Computed values

We ran PBEsol on hexagonal TiAg3 (space group P63/mmc) (under biaxial strain of +1% in the (0001) plane) (remark: without LO-TO splitting) and found that its highest-frequency Γ mode without LO–TO splitting is 209 1/cm.

When trigonal ordered BeCd0.5Zn1.5Te3 (space group P3m1) is calculated with PBEsol (remark: without LO-TO splitting), the highest-frequency Γ mode without LO–TO splitting is 482 1/cm.